## rutile GeO2 [P42/mnm], interstitial Pd
DD-RSH-CAM results
shortest Pd–O separation, defect charge +4: 1.87 Å
shortest Pd–O separation, defect charge +3: 1.87 Å
shortest Pd–O separation, defect charge +2: 1.88 Å
shortest Pd–O separation, defect charge +1: 1.95 Å
shortest Pd–O separation, defect charge 0: 1.98 Å

## trigonal YOF, Pdᵢ
r2SCAN results
remark: this charge state isn't settled
shortest Pd–O separation, defect charge +2: 2.08 Å

## anatase TiO2 [I41/amd], Pd on Ti's site
DD-RSH-CAM results
shortest Pd–O separation, defect charge +2: 1.91 Å
distance of the Pd atom from the lattice site, charge +2: 0.05 Å
shortest Pd–O separation, defect charge +1: 1.93 Å
distance of the Pd atom from the lattice site, charge +1: 0.02 Å
shortest Pd–O separation, defect charge 0: 1.96 Å
distance of the Pd atom from the lattice site, charge 0: 0.00 Å